formula	symmetry	case	method	remark	principal ²⁹Si hyperfine value (smallest in size) [MHz]	principal ²⁹Si hyperfine value (middle in size) [MHz]	principal ²⁹Si hyperfine value (largest in size) [MHz]
4H-SiC	P63mc	Cu_Si, 4H polytype, charge -2, spin 1/2, on the hexagonal site of Si, about Cs symmetry, nucleus: Si with 4 C at 1.81 to 1.91 Å, 3.08 Å from the atom with the most spin, mean of 2 alike	DFT-HSE06	the isotropic part lacks core polarization	-5.96	-6.59	-8.91
diamond cubic Si	Fd-3m	Rh on Si's site, charge 0, spin 1/2, about C3v symmetry, nucleus: Si with 4 Si at 2.35 to 2.36 Å, 7.79 Å from the atom with the most spin, mean of 3 alike	DFT-HSE06	sensitive to the k-mesh; the isotropic part lacks core polarization	-9.80	-10.1	-15.4
zinc-blende SiGe	F-43m	vacancy of Ge next to interstitial F, an ordered alloy, charge -1, spin 1, about Cs symmetry, nucleus: Si with 4 Ge at 2.40 to 2.42 Å, 2.42 Å from the atom with the most spin, mean of 2 alike, the higher in isotropic coupling's size of 2 such	DFT-HSE06	the isotropic part lacks core polarization	-9.72	-10.7	-18.2
quartz (SiO2)	P3221	Ge_Si-O_i pair, charge +1, spin 1/2, about C1 symmetry, nucleus: Si with 4 O at 1.61 to 1.64 Å, 3.22 Å from the atom with the most spin	DFT-HSE06	the isotropic part lacks core polarization	0.01	0.02	-1.07
beta-Si3N4	P63/m	C on Si's site, charge -3, spin 1/2, about C1 symmetry, nucleus: Si with 4 N at 1.72 to 1.77 Å, 2.92 Å from the atom with the most spin	DFT-HSE06	this charge is never the stable one; the isotropic part lacks core polarization	-21.6	-22.3	-29.0
sinoite (Si2N2O)	-	Fe_Si, charge 0, spin 2, about C1 symmetry, nucleus: Si with 1 O at 1.62 Å and 3 N at 1.71 to 1.73 Å, 2.98 Å from the atom with the most spin	DFT-HSE06	the isotropic part lacks core polarization	-4.51	-4.90	-6.90